First-principles data

| Compound | Space group | System | Theory | Remark | Result |
|---|---|---|---|---|---|
| HfCo2Sn | P4/mmm, #123 | - | PBEsol+DMFT | - | largest lasting magnetic moment of any d shell in the paramagnetic regime 0.368 Bohr magnetons; max. d-shell μ_inst 1.429 Bohr magnetons; quasiparticle mass enhancement factor m*/mb 1.645 |
| Ni2MnGa | I4/mmm, #139 | under 5 GPa | PBEsol+DMFT | - | largest lasting magnetic moment of any d shell in the paramagnetic regime 3.280 Bohr magnetons; max. d-shell μ_inst 3.482 Bohr magnetons |
| CoPd4Zn | P4/mmm, #123 | - | PBEsol+DMFT | - | largest lasting magnetic moment of any d shell in the paramagnetic regime 1.884 Bohr magnetons; max. d-shell μ_inst 1.986 Bohr magnetons |
| MoCr2Ge | Ama2, #40 | - | PBEsol+DMFT | - | largest lasting magnetic moment of any d shell in the paramagnetic regime 0.260 Bohr magnetons; max. d-shell μ_inst 2.013 Bohr magnetons; quasiparticle mass enhancement factor m*/mb 1.282 |
| CrAg3Se4 | P-43m, #215 | - | PBEsol+DMFT | - | largest lasting magnetic moment of any d shell in the paramagnetic regime 1.617 Bohr magnetons; max. d-shell μ_inst 2.431 Bohr magnetons; quasiparticle mass enhancement factor m*/mb 2.491 |
| MnFe2In | P4/mmm | - | PBEsol+DMFT | - | largest lasting magnetic moment of any d shell in the paramagnetic regime 3.016 Bohr magnetons; max. d-shell μ_inst 3.297 Bohr magnetons |
| Ru3Ge4 | R-3m | - | PBEsol+DMFT | - | largest lasting magnetic moment of any d shell in the paramagnetic regime 0.126 Bohr magnetons; max. d-shell μ_inst 1.467 Bohr magnetons; quasiparticle mass enhancement factor m*/mb 1.147 |
| Rh5Cu2 | Immm | - | PBEsol+DMFT | - | largest lasting magnetic moment of any d shell in the paramagnetic regime 0.191 Bohr magnetons; max. d-shell μ_inst 1.307 Bohr magnetons; quasiparticle mass enhancement factor m*/mb 1.228 |
| Ag3Mn3VTe8 | R-3m, #166 | - | PBEsol+DMFT | - | largest lasting magnetic moment of any d shell in the paramagnetic regime 3.646 Bohr magnetons; max. d-shell μ_inst 3.783 Bohr magnetons |
| VCu3 | P63/mmc | - | PBEsol+DMFT | - | largest lasting magnetic moment of any d shell in the paramagnetic regime 2.459 Bohr magnetons; max. d-shell μ_inst 2.924 Bohr magnetons |
| CoNiC2 | Pm | - | PBEsol+DMFT | - | largest lasting magnetic moment of any d shell in the paramagnetic regime 0.340 Bohr magnetons; max. d-shell μ_inst 1.461 Bohr magnetons; quasiparticle mass enhancement factor m*/mb 1.573 |
| VSn4S8Se2 | P3m1, #156 | - | PBEsol+DMFT | - | largest lasting magnetic moment of any d shell in the paramagnetic regime 1.118 Bohr magnetons; max. d-shell μ_inst 1.999 Bohr magnetons; quasiparticle mass enhancement factor m*/mb 2.071 |
| Ta2Co3Ag2 | R3m, #160 | - | PBEsol+DMFT | - | largest lasting magnetic moment of any d shell in the paramagnetic regime 1.819 Bohr magnetons; max. d-shell μ_inst 1.943 Bohr magnetons |
| Mn4Co3Al | Immm, #71 | - | PBEsol+DMFT | - | largest lasting magnetic moment of any d shell in the paramagnetic regime 1.346 Bohr magnetons; max. d-shell μ_inst 2.362 Bohr magnetons; quasiparticle mass enhancement factor m*/mb 3.090 |
| Sr2LuRuO6 | P4/mmm, #123 | - | PBEsol+DMFT | not the ground state | largest lasting magnetic moment of any d shell in the paramagnetic regime 2.251 Bohr magnetons; max. d-shell μ_inst 2.594 Bohr magnetons |
| Pd2CoNiSb8 | P-1, #2 | -0.75% (001) biaxial strain | PBEsol+DMFT | - | largest lasting magnetic moment of any d shell in the paramagnetic regime 0.083 Bohr magnetons; max. d-shell μ_inst 1.339 Bohr magnetons; quasiparticle mass enhancement factor m*/mb 1.072 |